[r2SCAN] CaF2 in Fm-3m, interstitial N: nearest-neighbor N-F distance (charge state +2) = 1.41 Å, nearest-neighbor N-F distance (charge state +1) = 1.41 Å, nearest-neighbor N-F distance (charge state 0) = 1.45 Å, nearest-neighbor N-F distance (charge state -1) = 2.48 Å, nearest-neighbor N-Ca distance (charge state -2) = 2.29 Å
[HSE06] α-AlF3 in R-3c, interstitial N (remark: the guest may have taken a host atom's site): nearest-neighbor N-F distance (charge state +3) = 1.37 Å, nearest-neighbor N-Al distance (charge state -3) = 1.78 Å